DFT results

compound, symmetry, system, theory, remark, result
zeta-Nb₂O₅, -, interstitial Mo atom, HSE06, the guest may have taken a host atom's site, "distance from the Mo atom to its nearest neighbour, O (charge +5) 1.78 Å"
cubic Y₂O₃, "Ia3̄, No. 206", interstitial Mo atom, HSE06, -, "distance from the Mo atom to its nearest neighbour, O (charge 0) 2.30 Å"
Pb2ZrTiO6, R3m, Mo on Zr's site, r2SCAN, this charge state isn't settled, "distance from the Mo atom to its nearest neighbour, O (charge -4) 2.09 Å; displacement of the Mo atom from the lattice site (charge -4) 0.13 Å"
monoclinic ZrO2, P21/c, interstitial Mo, HSE06, -, "distance from the Mo atom to its nearest neighbour, O (charge +6) 1.82 Å; distance from the Mo atom to its nearest neighbour, O (charge +5) 1.87 Å; distance from the Mo atom to its nearest neighbour, O (charge +4) 1.96 Å; distance from the Mo atom to its nearest neighbour, O (charge +3) 2.03 Å; distance from the Mo atom to its nearest neighbour, O (charge +2) 2.05 Å; distance from the Mo atom to its nearest neighbour, O (charge +1) 2.09 Å"
YAG (Y₃Al₅O₁₂), -, interstitial Mo atom, DD-RSH-CAM, -, "distance from the Mo atom to its nearest neighbour, O (charge +6) 1.75 Å; distance from the Mo atom to its nearest neighbour, O (charge +5) 1.75 Å; distance from the Mo atom to its nearest neighbour, O (charge +4) 1.86 Å; distance from the Mo atom to its nearest neighbour, O (charge +3) 2.00 Å; distance from the Mo atom to its nearest neighbour, O (charge +2) 2.00 Å; distance from the Mo atom to its nearest neighbour, O (charge +1) 2.10 Å"
rutile TiO₂, "P4₂/mnm, No. 136", interstitial Mo atom, DD-RSH-CAM, the guest may have taken a host atom's site; this charge state isn't settled, "distance from the Mo atom to its nearest neighbour, O (charge +5) 1.78 Å"
O3 W1, "P2₁/c, No. 14", substitutional Mo impurity at the W site, HSE06, -, "distance from the Mo atom to its nearest neighbour, O (charge +2) 1.73 Å; displacement of the Mo atom from the lattice site (charge +2) 0.43 Å; distance from the Mo atom to its nearest neighbour, O (charge 0) 1.71 Å; displacement of the Mo atom from the lattice site (charge 0) 0.03 Å; distance from the Mo atom to its nearest neighbour, O (charge -2) 1.71 Å; displacement of the Mo atom from the lattice site (charge -2) 0.14 Å"
paratellurite (TeO₂), -, substitutional Mo impurity at the Te site, HSE06, -, "distance from the Mo atom to its nearest neighbour, O (charge +2) 1.69 Å; displacement of the Mo atom from the lattice site (charge +2) 0.14 Å; distance from the Mo atom to its nearest neighbour, O (charge 0) 1.68 Å; displacement of the Mo atom from the lattice site (charge 0) 0.23 Å; distance from the Mo atom to its nearest neighbour, O (charge -1) 1.68 Å; displacement of the Mo atom from the lattice site (charge -1) 0.16 Å"